Computed values

compound; space group; system; method; remark; result
alpha-Al₂O₃; -; Ca_Al-Hᵢ associate, charge -1, spin 1/2, about C1 symmetry, nucleus: O with 4 Al at 1.86 to 1.98 Å and 1 H at 2.06 Å, 2.06 Å from the atom with the most spin, the lower in isotropic coupling's size of 2 such; DD-PBE0 on HSE06 geometries; this charge is never the stable one; "isotropic part of the ¹⁷O hyperfine tensor -37.8 MHz; anisotropic part b of the ¹⁷O hyperfine interaction (A∥ = a_iso + 2b) -8.84 MHz; eQV_zz/h at the ¹⁷O nucleus 2.39 MHz; spin-up minus spin-down electron count in the atom's Voronoi cell 0.047 electrons"
monoclinic ZrO₂; -; Cl_O-V_O associate, charge 0, spin 1/2, on the O site with 3 Zr at a mean 2.09 Å and the O site with 3 Zr at a mean 2.09 Å, about C1 symmetry, nucleus: O with 4 Zr at 2.11 to 2.29 Å, 2.11 Å from the atom with the most spin; r2SCAN on HSE06 geometries; in a test radical the isotropic part was over 25% off the all-electron value; "isotropic part of the ¹⁷O hyperfine tensor -4.79 MHz; anisotropic part b of the ¹⁷O hyperfine interaction (A∥ = a_iso + 2b) -6.60 MHz"
ferroelectric orthorhombic HfO₂; -; N_O-N_O associate, charge +3, spin 1/2, on the O site with 3 Hf at a mean 2.10 Å and the O site with 4 Hf at a mean 2.18 Å, about C1 symmetry, nucleus: O with 4 Hf at 2.14 to 2.28 Å, 4.39 Å from the atom with the most spin; HSE06; the electron may be partly the host's own; "isotropic part of the ¹⁷O hyperfine tensor -2.84 MHz; anisotropic part b of the ¹⁷O hyperfine interaction (A∥ = a_iso + 2b) -1.30 MHz; spin-up minus spin-down electron count in the atom's Voronoi cell 0.007 electrons; p-orbital spin population in the atom's PAW sphere 0.006 electrons"
HfZrO4; Pc; Ta on Hf's site, polar orthorhombic phase, Hf and Zr in alternate (001) planes, charge 0, spin 1/2, about C1 symmetry, nucleus: O with 1 Ta at 2.09 Å, 2 Zr at 2.14 to 2.25 Å and 1 Hf at 2.28 Å, 2.09 Å from the atom with the most spin; HSE06; -; "isotropic part of the ¹⁷O hyperfine tensor 2.48 MHz; anisotropic part b of the ¹⁷O hyperfine interaction (A∥ = a_iso + 2b) -2.51 MHz; eQV_zz/h at the ¹⁷O nucleus -1.65 MHz; asymmetry parameter η 0.77; spin-up minus spin-down electron count in the atom's Voronoi cell 0.025 electrons"
rutile GeO₂; P4₂/mnm; Mo_Ge, charge +1, spin 1/2, about D2h symmetry, nucleus: O with 3 Ge at 1.87 to 1.91 Å, 4.42 Å from the atom with the most spin, mean of 8 alike; r2SCAN on HSE06 geometries; in a test radical the isotropic part was over 25% off the all-electron value; "isotropic part of the ¹⁷O hyperfine tensor -1.04 MHz; anisotropic part b of the ¹⁷O hyperfine interaction (A∥ = a_iso + 2b) -0.43 MHz"
β-Ga2O3; C2/m; Fe on Ga's site next to Zn on Ga's site, charge -1, spin 5/2, on the Ga site with 4 O at a mean 1.84 Å and the Ga site with 6 O at a mean 2.00 Å, about C1 symmetry, nucleus: O with 3 Ga at 1.85 to 2.09 Å and 1 Fe at 2.15 Å, 2.15 Å from the atom with the most spin; r2SCAN on HSE06 geometries; in a test radical the isotropic part was over 25% off the all-electron value; "isotropic part of the ¹⁷O hyperfine tensor -10.7 MHz; anisotropic part b of the ¹⁷O hyperfine interaction (A∥ = a_iso + 2b) -2.75 MHz"